DFT results

A (110) slab of half-Heusler IrZrAs (12.9 Å thick) was studied in HSE, where its ionization energy equals 4.04 eV.
Within GGA-PBEsol, the (010) surface of Mg3HfTi2N6 in C2/m (13.8 Å film) is found to have an ionization energy of 4.44 eV.
Within r2SCAN+rVV10, a sheet of WMoSTe3 in P21/m (2 layers) is found to have an ionization energy of 4.52 eV.
A (010) slab of monoclinic AlCuSSe in Cc (3.8 Å thick) was studied in HLE16, where its ionization energy equals 7.43 eV.
Within HISS, the (110) surface of CdHgSeTe in Pmc21 (7.7 Å film) is found to have an ionization energy of 6.03 eV.
A (110) slab of triclinic VCsS3 in P-1 (9.9 Å thick) was studied in GGA-PBEsol, where its ionization energy equals 3.78 eV.
Within r²SCAN, a sheet of PtSe2 is found to have an ionization energy of 5.96 eV.
Within HSE, a slab cut parallel to the (010) plane of ScSr2SbO6 (~11 Å thick, outermost O replaced by Se) is found to have an ionization energy of 6.50 eV.
Within r2SCAN+rVV10, a (010) slab of orthorhombic HPbOI in Pnma (4.2 Å thick) is found to have an ionization energy of 5.61 eV.
A (100) slab of tetragonal Zn3Mg2S5 in I-4m2 (7.7 Å thick) was studied in GGA-PBEsol, where its ionization energy equals 6.25 eV.
Within optB88-vdW, the (110) surface of CaZnSn in F-43m (7.0 Å film) is found to have an ionization energy of 4.00 eV.
A (010) slab of sigma-nickel pyrophosphate (14.7 Å thick) was studied in HISS (remark: not the ground state), where its ionization energy equals 9.02 eV.
Within HISS, a (110) slab of tetragonal TaNiO4 in I4_1md (11.6 Å thick) is found to have an ionization energy of 9.52 eV.
A sheet of Te2As2Se was studied in r²SCAN, where its ionization energy equals 5.05 eV.
Within r²SCAN, the (110) surface of CsO in Cmce (13.3 Å film) is found to have an ionization energy of 2.02 eV.
The (100) surface of PbO2 in Pnma (12.2 Å film) was studied in HSE (remark: doubtful: this k-mesh is coarse for a metal), where its ionization energy equals 7.82 eV.